According to r2SCAN+rVV10, TiSiC2 in P63mc has a direction-averaged hole mass m_h (harmonic mean) of 0.718 mₑ.